First-principles data

CsCl-type cesium auride by GGA-PBEsol -> calculated direct gap Eg,dir 1.308 eV
Cu2Pt3 (P-3m1) by GGA-PBEsol -> softest optical mode frequency at q = 0 (negative if unstable) 38.66 cm^-1